DFT results

CsK3Cl4 (Pm-3m, #221); hybrid DFT (HSE06) (remark: doubtful: it includes the strain energy of another functional's geometry); energy of mixing from KCl and CsCl in the Fm-3m structure 35.79 meV/atom
Cs3KCl4 (Pm-3m, #221); hybrid DFT (HSE06) (remark: doubtful: it includes the strain energy of another functional's geometry); energy of mixing from KCl and CsCl in the Fm-3m structure 26.41 meV/atom